Calculated properties

When a Ga atom (bonded to 4 O; 3.96 Å from the defect) at an O vacancy (charge +2; the missing O was bonded to 3 Ga; nearest metals Ga at 1.7 Å, Ga at 2.1 Å, Ga at 2.8 Å, Ga at 3.1 Å and Ga at 3.6 Å) in Ga2O3 with an amorphous structure is calculated with r²SCAN (remark: such values missed their lab check; a learned potential made the glass; includes a lasting rearrangement of the glass), the quadrupole coupling C_Q of ⁷¹Ga is 15.5 MHz and the field-gradient asymmetry η is 0.51. We ran LAK on r2SCAN geometries on a Ga atom (bonded to 4 O; to 5 O without the defect; 2.04 Å from the defect) at an O vacancy (charge +2; the missing O was bonded to 3 Ga; nearest metals Ga at 2.0 Å, Ga at 2.0 Å, Ga at 2.3 Å, Ga at 2.8 Å and Ga at 3.0 Å) in amorphous In-Ga mixed oxide with a molar In-to-Ga ratio of 1:5 (remark: such values missed their lab check; a learned potential made the glass) and found that its quadrupole coupling C_Q of ⁷¹Ga is 16.9 MHz.